| Formula | Space group | Case | Theory | Remark | Result |
|---|---|---|---|---|---|
| FeRhPd | P4/nmm | - | HSE06 hybrid DFT | - | theoretical band gap 0.00 eV |
| Cs2TeO2F4 | C2/m | (010)-oriented surface, film thickness 6.3 Å | SevenNet-l3i5 (machine-learned potential) | - | surface energy 0.15 J/m2 |
| Sn3S4Te2 | C2/m | - | rVV10 | - | volume 27.7 Å³/atom |
| Cu8Ti | I4/mmm | - | PET-OMat-S (machine-learned potential) | - | bulk modulus 139 GPa |
| Bi2ScNaO6 | R3 | Te incorporated on the Bi sublattice (site 1 of 2), 1 out of 8 | optB88-vdW | doubtful: it includes the strain energy of another functional's geometry | substitution energy -0.63 eV |
| VZr2Hf2S10 | C2/m | - | HSE06+D3(BJ) | - | density of states within about 0.4 eV of the Fermi level 0.017 states/eV per atom; largest spin moment on one atom 1.115 μB |
| orthorhombic CuGeO3 | - | As incorporated on the Ge sublattice, 1 out of 8 | rVV10 | not the ground state | net spin moment of the cell 7 μB; largest spin moment on one atom 0.613 μB |
| K2H2VOF5 | C2/c | Ti incorporated on the vanadium sublattice, 1 out of 4 | HSE06 hybrid DFT | - | theoretical widest gap near the Fermi level 2.434 eV; theoretical gap between filled and empty levels 1.105 eV; net spin moment of the cell 7 μB; largest spin moment on one atom 1.872 μB |